When a neutral N vacancy in Sr3Al3N5 [P-1] (N-rich) is calculated with DFT (r2SCAN), the formation energy E$_f$ is 4.2 eV.

We ran r2SCAN+rVV10 on a neutral tellurium vacancy in HfGeTe$_3$ [Pnma] (Te-rich) and found that its formation energy E$_f$ is 2.3 eV.

When a neutral nitrogen vacancy in Zr$_3$Y$_5$N$_8$ [R$\bar{3}$m] (N-rich) is calculated with DFT (r2SCAN), the formation energy E$_f$ is 4.2 eV.

When a neutral oxygen vacancy in Al$_4$Ga$_2$O$_9$ [P$\bar{3}$c1] (O-rich) is calculated with hybrid DFT (HSE06), the formation energy E$_f$ is 5.9 eV.

When a neutral oxygen vacancy in Y$_2$CaGe$_4$O$_{12}$ [P4/nbm] (O-rich) is calculated with hybrid DFT (HSE06), the formation energy E$_f$ is 3.6 eV.

We ran r2SCAN+rVV10 on a neutral tellurium vacancy in Sc$_5$SbTe$_5$ [C2/m] (Te-rich) and found that its formation energy E$_f$ is 3.9 eV.

When a neutral silicon vacancy in V$_2$SiC [P6$_3$/mmc] (Si-rich) is calculated with DFT (r2SCAN), the formation energy E$_f$ is 1.2 eV.

When a neutral silicon vacancy in BeCu$_2$SiTe$_4$ [I$\bar{4}$2m] (Si-rich) is calculated with r2SCAN+rVV10, the formation energy E$_f$ is 1.1 eV.